HSE06 predicts that Cd5HgS3TeSe2 (Cm) has a calculated VBM–CBM gap of 1.1 eV.

PBEsol gives K₂CoTe₂ (Ibam) (no spin) a calculated VBM–CBM gap of 0.0 eV.

LC-ωPBE gives Cu3Al3SiSe8 (P-4) a calculated VBM–CBM gap of 7.7 eV.

LDA gives InCuGa₂O₄ (P6̄m2) a calculated VBM–CBM gap of 0.0 eV.

PBEsol gives ordered Mg₀.₅Hg₀.₂₅Zn₀.₂₅Se (R3m) a calculated VBM–CBM gap of 0.5 eV.

HISS gives Pd₃Cd (P6₃/mmc) a calculated VBM–CBM gap of 0.0 eV.

HSE06 predicts that La2Au6Al (P-3m1) (-1.6% uniaxial strain along [0001]) has a calculated VBM–CBM gap of 0.0 eV.

LDA predicts that IrFe₈ (I4/mmm) has a calculated VBM–CBM gap of 0.0 eV.

PBEsol predicts that Sr₂IrNi (R3m) has a calculated VBM–CBM gap of 0.0 eV.

HSE06 gives Ca4ZnSe5 (R-3m) a calculated VBM–CBM gap of 2.9 eV.

HISS+SOC gives ScNi₃Ga₂ (P6₃/mmc) (-3% uniaxial strain along [0001], other dimensions held) a calculated VBM–CBM gap of 0.0 eV.

HSE06 gives Ag₃Mn₃VS₈ (R3̄m) (-0.75% biaxial strain in the (0001) plane) a calculated VBM–CBM gap of 0.0 eV.

PBEsol+DMFT predicts that RuCoO₃ (R3̄) has a calculated VBM–CBM gap of 0.0 eV.

HSE06 predicts that Cu₂HgSiSe₂Te₂ (Aem2) has a calculated VBM–CBM gap of 1.2 eV.

HSE06 predicts that LaCo₁₂ (I4/mmm) has a calculated VBM–CBM gap of 0.0 eV.

PBEsol gives Ni3Pt9Al4 (Amm2) a calculated VBM–CBM gap of 0.0 eV.

HSE06 gives Ta₅CN₄ (R3̄m) (at 4.5 GPa) a calculated VBM–CBM gap of 0.0 eV.

r2SCAN predicts that PtCuAl₆ (P4/mmm) (at 3 GPa) has a calculated VBM–CBM gap of 0.0 eV.

r2SCANh predicts that As2O3 (R3m) (-2% uniaxial strain along [1-100]) has a calculated VBM–CBM gap of 4.5 eV. When unstrained As2O3 (phase not stated) is measured, the band gap is 4.0 eV (approximate value).

SCAN predicts that AgMnF₃ (Pm3̄m) has a calculated VBM–CBM gap of 0.0 eV.

PBEsol0 gives ordered In₀.₂₅Al₀.₁₂₅Ga₀.₆₂₅P₀.₇₅Sb₀.₂₅ (Pm) a calculated VBM–CBM gap of 1.0 eV.

optPBE-vdW gives FeNiLi₂ (P4mm) a calculated VBM–CBM gap of 0.0 eV.

evGW@r2SCAN predicts that Cd₅ZnSSe₅ (P3m1) (-3% biaxial strain in the (0001) plane) has a calculated VBM–CBM gap of 1.6 eV.

BLYP predicts that In4NPSb2 (R3m) has a calculated VBM–CBM gap of 0.0 eV.

TASK predicts that C₆H₁₀INO₂ (P1̄) (at 8 GPa) has a calculated VBM–CBM gap of 4.6 eV.

PBEsol gives rock-salt TaC (Fm3̄m) (-1.2% biaxial strain in the (111) plane) a calculated VBM–CBM gap of 0.0 eV.

r2SCAN predicts that HgHF (P4/nmm) has a calculated VBM–CBM gap of 0.0 eV.

PBEsol predicts that GeSi₂O₆ (C222) (+0.8% biaxial strain in the (001) plane) has a calculated VBM–CBM gap of 4.4 eV.

PBEsol gives TlBiS₂ (R3m) a calculated VBM–CBM gap of 0.4 eV. Experiment gives TlBiS2 (R-3m) a band gap of 0.4 eV.

r2SCAN+rVV10 gives V2MoSe6 (P-1) a calculated VBM–CBM gap of 0.0 eV.

r2SCAN gives Cs₄Li₃AgTi₂Te₈ (C2) (-1% biaxial strain in the (001) plane) a calculated VBM–CBM gap of 1.6 eV.

M06-HF gives NaLa2TaO6 (P21/c) (-1.5% biaxial strain in the (001) plane) a calculated VBM–CBM gap of 12.7 eV.